At the DFT-HSE06 level, SrCu2S2 in I41/amd shows a computed direct gap E$_{g}$^dir of 3.07 eV and a computed band-gap energy (incl. SOC) of 3.06 eV.
At the DFT-r2SCAN level, tetragonal Ir$_{2}$MgB$_{2}$ in I4/mmm, no. 139 shows an Im ε$_{inter}$ at ħω = 0.5 eV of 2.6, an Im ε$_{inter}$ at ħω = 0.75 eV of 4.4, an Im ε$_{inter}$ at ħω = 1 eV of 9.5, an Im ε$_{inter}$ at ħω = 1.25 eV of 14, an Im ε$_{inter}$ at ħω = 1.5 eV of 17 and an Im ε$_{inter}$ at ħω = 2 eV of 18.
According to DFT-r2SCAN, Cu6TiNbS8 in P-4m2 has a free-carrier plasma energy without interband screening of 1.58 eV, an energy of the lowest plasmon mode of 0.66 eV, an optical transparency window width ΔE above the plasmon of 0.45 eV, a percentage of solar radiation absorbed by an opaque slab of 78 %, a luminous transmittance of a 10 nm thick film of 78 % and a hyperbolic bandwidth of 0.00 eV.
According to DFT-r2SCAN, LaNiAl in P21/c has an occupation n_5d per La atom of 2.3, a mean energy of the filled lanthanum 5d states measured from the Fermi level of -2.22 eV, an occupation n_4f per La atom of 0.2, a mean energy of the filled lanthanum 4f states measured from the Fermi level of -1.57 eV, an occupation n_3d per Ni atom of 8.9 and a mean energy of the filled nickel 3d states measured from the Fermi level of -2.19 eV.
At the DFT-r2SCAN level, orthorhombic AlZnSc in Imma, no. 74 shows a Drude plasma frequency of 4.92 eV, a v$_{F}$,rms of 4.65 ×10⁵ m/s, a figure of merit ρ$_{0λ}$ of 10.8 ×10⁻¹⁶ Ω m², a ħω_p,min of 4.80 eV, a maximum plasma frequency of 5.03 eV and a figure of merit ρλ along the optimal transport axis of 9.92 ×10⁻¹⁶ Ω m².
According to DFT-HSE06, CsLaMgSe3 in Cmcm has a computed direct gap E$_{g}$^dir of 3.46 eV, a computed band-gap energy (incl. SOC) of 3.23 eV and a computed direct band gap with SOC of 3.34 eV.
At the DFT-r2SCAN level, Li2PaSe3 in Immm shows a density-of-states mass of conduction electrons of 5.1 m0, an effective density of states in the conduction band at 300 K of 2.9e+20 per cm³, an energy difference from the first conduction band to the next with the same spin of 0.07 eV, a valence-band density-of-states effective mass of 29 m0, a N$_{V}$ (300 K) of 3.8e+21 per cm³ and an energy separation to the next valence band of the same spin of 1.49 eV.
According to DFT-r2SCAN, tetragonal InNi$_{8}$ in I4/mmm, no. 139 has a ΔE$_{f}$ of 0.02 eV per atom.